Q: What does r2SCAN give for the Ti-doped (11-21)[1-100] symmetric tilt GB in hcp Ru (on a Ru site at a distance of 1.9 Å from the grain boundary plane, 1 solute atom per 0.84 nm² of boundary) (remark: this method missed its lab check)?
A: The segregation energy from a substitutional site in bulk Ru (negative if bound) is -0.25 eV.